Calculated properties

| crystal | case | method | remark | segregation energy from the film's middle (negative if favorable) [eV per Ce] |
|---|---|---|---|---|
| isolated slab with 6 metal-atom layers built from bulk ferroelectric Pca21 HfO2 in the (100) orientation | polar axis c, unpassivated 1×2 cell, 1 Ce replacing Hf in a 51 Å² cell, dopants in the surface layer of cations | r2SCAN on r2SCAN+rVV10 geometries | the same calculation in r2SCAN+rVV10 missed its lab check; includes a lasting rearrangement of the host | -1.005 |